formula; symmetry; case; method; density of states at the Fermi level [states/(eV atom)]
Rh; Fm-3m, No. 225; freestanding [100]-oriented nanowire, 0.43 nm in diameter,, 4-atom repeat unit; RPBE on rescaled r2SCAN geometries; 2.83
NZr; Fm-3m, No. 225; free-standing (100) slab, 1.15 nm thick,, 5 monolayers; RPBE on rescaled r2SCAN geometries; 0.348
AlNi; Pm-3m, No. 221; freestanding [111]-oriented nanowire, 1.27 nm in diameter,, 54 atoms per unit cell, composition Al27Ni27; r2SCAN; 0.501
Al; Fm-3m; free-standing 1.27 nm diameter [111] nanowire, 55 atoms per repeat; PBEsol on rescaled r2SCAN geometries; 0.419